First-principles data

According to rev-vdW-DF2, the Si-terminated CoSi2(111) surface with one Si atom at 4.5 Å depth replaced by Ta (remark: this method missed its lab check on pure metals; the thin clean slab is slightly more stable with its upper planes slid) has a substitutional formation energy E_form (Ta supplied by solid tantalum, Si removed to solid silicon) of 0.53 eV and an energy of segregation from the corresponding site 6.1 Å deep to this site (negative if favorable) of 0.02 eV. According to r2SCAN+rVV10, atomic O adsorbed on hydroxylated bixbyite In2O3(111), with 3.4 bridging OH per nm² (coverage 0.56 per nm²) (remark: a bond of the surface opens) has a net Bader charge of the adsorbate of -0.72 e, an adsorption-induced vacuum level shift of 0.22 eV and an absolute Hirshfeld spin moment of the adsorbate of 0.00 μ_B. According to RPBE//rev-vdW-DF2, the reaction Ti(N(CH3)2)2(NH)* → Ti(HN(CH3)2)(N(CH3)2)N* on N/Ti-terminated TiN(100) has an activation barrier relative to the adsorbed reactant of 1.50 eV. According to rev-vdW-DF2, the band of the scissor of NH2 bonded to Si (2 modes per cell) at the reacting site before the step N-H* + SiMe3Cl → N-SiMe2Cl* + CH4 on β-Si3N4(0001) functionalized with NH2 at 6.0/nm² and NH at 6.0/nm² (1.5 nm² cell) (remark: not checked against measurements) has an out-of-plane IR intensity per cell of 56 km/mol.